{"formula": "amorphous InGaZnO4 with a low mass density of 5.53 g cm⁻³", "case": "In atom (with a share of the trapped electrons; neighbours O at 2.12, 2.20 and 2.20 Å; nearest metal In at 2.88 Å; 5.23 Å from the defect) at interstitial H (charge -1; as a hydroxyl; nearest metals In at 2.5 Å, Ga at 2.5 Å, Ga at 2.6 Å, Zn at 2.6 Å and In at 3.1 Å)", "xc": "r2SCAN meta-GGA", "remark": "a learned potential made the glass; metals trap two of the electrons, and in HSE06 such forms are almost never as stable as charge +1; includes a lasting rearrangement of the glass", "gain of s electrons in the atom's sphere (relative to the same atom without the defect)": 0.21}